First-principles data

HSE06 on r2SCAN geometries predicts that an O vacancy (charge +1; the missing O was bonded to 1 In and 3 Zn; nearest metals Zn at 1.9 Å, Zn at 2.5 Å, In at 2.5 Å, Zn at 2.7 Å and Zn at 3.0 Å) in amorphous indium-zinc oxide (1:2 In:Zn) (remark: not checked against measurements; a learned potential made the glass; this form is never the stable one in HSE06) has a standard deviation of the whole ESR pattern from In, Ga and H hyperfine splittings of 202.5 mT, a standard deviation of the whole ESR pattern from In, Ga and H hyperfine splittings (without the nucleus that adds most) of 4.1 mT and a participation ratio of the spin (as a share of a cell of about 160 atoms) of 0.051.